{"formula": "metal-insulator-metal stack (amorphous SiO2, Ru(0001) electrodes, O excess of 1.1 atoms/nm²)", "case": "F on O's site (2.4 Å into the amorphous SiO2 from the electrode's outer plane; nearest its centre are F at 0.0 Å, Si at 1.6 Å and Ru at 2.4 Å) in a stack", "xc": "PBEsol on r2SCAN geometries", "remark": "atoms' shifts narrowly missed their lab check; one small model of the interface", "initial-state O 1s binding-energy shift caused by the defect (one atom 4.3 Å from the defect's centre) [eV]": 0.21}
{"formula": "atomistic model 3 of SiO2 on the (001) surface of silicon", "case": "Si dangling bond (backed by three O) (charge 0; spin moment 1 μB; 3.6 Å into the amorphous SiO2 from the interface; nearest its centre are Si at 0.0 Å, O at 1.6 Å and O at 1.6 Å) in a stack", "xc": "PBEsol on HSE06 geometries", "remark": "atoms' shifts narrowly missed their lab check; one small model of the interface", "initial-state O 1s binding-energy shift caused by the defect (one atom 3.9 Å from the defect's centre) [eV]": 0.02, "initial-state O 1s binding-energy shift caused by the defect (mean over 2 atoms 4.0 Å from the defect's centre) [eV]": 0.01, "initial-state O 1s binding-energy shift caused by the defect (mean over 4 atoms 4.1 Å from the defect's centre) [eV]": 0.00, "initial-state O 1s binding-energy shift caused by the defect (one atom 4.2 Å from the defect's centre) [eV]": 0.01}
{"formula": "amorphous SiO2 on amorphous InGaZnO4 (model 2)", "case": "interstitial H (charge +1; 0.1 Å into the amorphous InGaZnO4 from the interface; nearest its centre are H at 0.0 Å, O at 1.0 Å and O at 2.1 Å) in a stack", "xc": "PBEsol on HSE06 geometries", "remark": "atoms' shifts narrowly missed their lab check; one small model of the interface", "initial-state O 1s binding-energy shift caused by the defect (one atom 2.7 Å from the defect's centre) [eV]": 0.50, "initial-state In 3d binding-energy shift caused by the defect (one atom 2.8 Å from the defect's centre) [eV]": 0.73, "initial-state O 1s binding-energy shift caused by the defect (one atom 2.8 Å from the defect's centre) [eV]": 0.41, "initial-state O 1s binding-energy shift caused by the defect (one atom 2.9 Å from the defect's centre) [eV]": 0.49, "initial-state O 1s binding-energy shift caused by the defect (one atom 3.1 Å from the defect's centre) [eV]": 0.61, "initial-state O 1s binding-energy shift caused by the defect (one atom 3.3 Å from the defect's centre) [eV]": 0.48}
{"formula": "orthorhombic HfO2(100) slab supported on non-crystalline SiO2", "case": "interstitial O (charge 0; 1.3 Å into the amorphous SiO2 from the interface; nearest its centre are O at 0.0 Å, O at 1.4 Å and Si at 1.7 Å) in a stack", "xc": "PBEsol on HSE06 geometries", "remark": "atoms' shifts narrowly missed their lab check; one small model of the interface", "initial-state O 1s binding-energy shift caused by the defect (mean over 2 atoms 3.7 Å from the defect's centre) [eV]": 0.01, "initial-state Si 2p binding-energy shift caused by the defect (one atom 3.8 Å from the defect's centre) [eV]": 0.06}